Computed values

crystal & symmetry & theory & result \\
\hline
CaCdF4 & R-3m & AFQMC on cohesion (against r2SCAN) & ΔE$_{coh}$ (AFQMC − DFT) -0.10 eV/atom \\
BrK$_{3}$Te & R-3 & r2SCAN & ρ 2.29 g cm⁻³; decomposition energy (negative if stable) 104 meV atom⁻¹; cohesive energy E$_{c}$ 2.66 eV/atom \\
FLaO & P4$_{2}$/mmc & r2SCAN & magnetic moment 0.00 Bohr magnetons per atom \\
Cs$_{2}$F$_{5}$Sb & Cm & r2SCAN & magnetic moment 0.00 Bohr magnetons per atom \\